Simulation summary

1. C<sub>28</sub>H<sub>28</sub>Br<sub>2</sub>Cd<sub>2</sub>N<sub>4</sub>O<sub>10</sub> (space group P-1, #2): HSE06 theoretical band-gap energy 3.91 eV
2. La2Au3Ga4Al (space group P-4m2): r2SCAN electric field gradient V<sub>zz</sub> at La 7.04 ×10²¹ V/m², asymmetry parameter η of the La EFG tensor 0.17, magnitude of the La quadrupole coupling constant 35.1 MHz, highest zero-field quadrupole resonance frequency of the La nuclei 7.49 MHz, electric field gradient V<sub>zz</sub> at Al -2.25 ×10²¹ V/m², asymmetry parameter η of the Al EFG tensor 0.00
3. YPd<sub>2</sub>P<sub>2</sub> (space group I4/mmm, #139): r2SCAN shortest P–P bond length 2.19 Å, closest Pd–P contact distance 2.46 Å, closest Y–P contact distance 3.09 Å
4. Ba<sub>4</sub>InSn<sub>3</sub> (space group Pmm2, #25): r2SCAN partial DOS of Ba 5d states at E<sub>F</sub> per eV and Ba atom 0.39, partial DOS of In 5s states at E<sub>F</sub> per eV and In atom 0.015, partial DOS of In 5p states at E<sub>F</sub> per eV and In atom 0.98, partial DOS of Sn 5s states at E<sub>F</sub> per eV and Sn atom 0.009, partial DOS of Sn 5p states at E<sub>F</sub> per eV and Sn atom 0.18